Simulation summary

HfNi₄As₂(001) surface (P4₂/mnm), 3.8 Å film by revPBE => average DOS within approximately ±0.2 eV of the Fermi level 1.057 states/eV per atom
Cu2NiSn (Cmcm), (001) surface, 8.6 Å film by DFT-PBE => average DOS within approximately ±0.2 eV of the Fermi level 0.500 states/eV per atom
InAlPSb (R3m) by DFT-PBEsol => average DOS within approximately ±0.2 eV of the Fermi level 0.079 states/eV per atom
NbSSe (P-3m1), sheet, 4 layers by PBE+D3(BJ) => average DOS within approximately ±0.2 eV of the Fermi level 0.871 states/eV per atom
MgAl2, (11-20) film, about 7 Å thick ({110} on the underlying cubic axes), with Sn for the outermost Al by DFT (LDA) (remark: doubtful) => average DOS within approximately ±0.2 eV of the Fermi level 0.543 states/eV per atom
HfTiSi₂(010) surface (P2₁/m), 3.7 Å film by DFT-PBE => average DOS within approximately ±0.2 eV of the Fermi level 0.699 states/eV per atom
MnPtSb (F-43m), (110) surface, 4.4 Å film by DFT (LDA) => average DOS within approximately ±0.2 eV of the Fermi level 0.625 states/eV per atom, spin polarization near E_F 71.50 %, highest spin magnetic moment among all atomic sites 3.918 Bohr magnetons
VO₂, thin (100)-oriented layer, about 11 Å thick, with S for the outermost O by DFT-PBE => average DOS within approximately ±0.2 eV of the Fermi level 0.480 states/eV per atom, spin polarization near E_F 56.49 %, highest spin magnetic moment among all atomic sites 0.867 Bohr magnetons